Computed values

Within GGA-PBEsol, Zr2CN (#166) (ε = -2.25% along [11-20], all other strain components zero) is found to have a mean distance to the nearest neighbour of 2.281 Å, a shortest distance from Zr to its first shell of neighbours of 2.279 Å and a longest distance from Zr to its first shell of neighbours of 2.317 Å.
Na3V2NiO6 (#2) was studied in PBE+U, where its net magnetic moment equals 0.00 μB/atom.
Within GGA-PBEsol, Ti5Nb (#25) (-1% biaxial strain parallel to (001)) is found to have a volume of 16.5 Å³/atom.
Experiment gives TlCl (CsCl type, Pm-3m) a shear modulus of 9.43 GPa (298 K, Hill average from single-crystal constants, ultrasonic pulse). Experiment gives TlCl (Pm-3m) a Young's modulus of 24 GPa. TlCl (Fm-3m) was studied in r2SCAN+rVV10, where its shear modulus (Hill average) equals 6.65 GPa, its Young's modulus (Hill average) equals 18.32 GPa, its elastic constant C11 equals 56.28 GPa, its elastic constant C12 equals 9.01 GPa and its elastic constant C44 equals 1.76 GPa.
Mg2TlAlI8 (Cmmm) was studied in PBE+D4, where its mean electron effective mass equals 0.47 m_e.
Ti2NbCN2 (Amm2) was studied in r2SCAN+rVV10 (remark: doubtful: it includes the strain energy of another functional's geometry), where its formation energy equals -1.55 eV/atom.
Within r²SCAN, HfWMo2N4 (#12) (+3% biaxial strain parallel to (001)) is found to have a lattice constant a of 12.85 Å, a lattice constant b of 3.011 Å, a lattice constant c of 4.962 Å, a density of 11.59 g/cm³, a mean distance to the nearest neighbour of 2.208 Å and a shortest distance from W to its first shell of neighbours of 2.218 Å.
Within HSE, ordered GaP0.75As0.25 (#38) is found to have a theoretical smallest direct gap of 2.005 eV.
Within r2SCAN+D3(BJ), TiF2Cl2 (#65) is found to have a theoretical smallest direct gap of 1.610 eV.
Within GGA-PBE, AuCu3Ge4 (#10) (under uniaxial strain of +3% in the [100] direction) is found to have a density of states within about 0.2 eV of the Fermi level of 0.354 states/eV per atom.
Within GGA-PBEsol, rhombohedral Sb (R-3m) (+2.25% biaxial strain in the (11-20) plane) is found to have a strain normal to the (11-20) plane of -1.367 %.
LaSc5Al2O12 (#8) (using the LaY5Al2O12 cell parameters) was studied in r²SCAN, where its mean distance to the nearest neighbour equals 1.967 Å and its mean distance from the Sc site to its 7 nearest neighbours equals 2.362 Å.